optB88-vdW run on WMoNbSe6 (Cm, No. 8) (remark: doubtful: it includes the strain energy of another functional's geometry) finished: formation energy referenced to the Cm phases of NbMo2Se6 and NbW2Se6 = -0.822 meV atom⁻¹